Computed values

| Compound | Symmetry | Theory | Remark | Magnetic moment [μB/atom] |
|---|---|---|---|---|
| In7Ga8Al16WO48 | C2 | r2SCAN | the magnetic order is undecided | 0.0 |
| WFe15P64 | P1 | r2SCANh | - | 0.0 |
| NaCl-type BaO | - | HSE06 | - | 0.0 |
| Ca2AuN | Cmcm | r2SCAN | - | 0.0 |
| Ca2NI | P63/mmc | HSE06 | - | 0.0 |
| HoGaO3 | Pnma | PBEsol | 4f moments left out | 0.0 |
| Pt4AlGe3 | Cm | r2SCAN | - | 0.0 |
| TaCu2 | P63/mmc | r2SCAN | - | 0.4 |
| Ta4ZnB | P4/mcc | PBEsol | - | 0.0 |
| Ba3Pb2(BO3)3Br | C2221 | r2SCAN | - | 0.0 |
| KLaTe2 | R-3m | r2SCAN | - | 0.0 |
| Sr2Cd6Sn3 | P-62m | r2SCAN+rVV10 | - | 0.0 |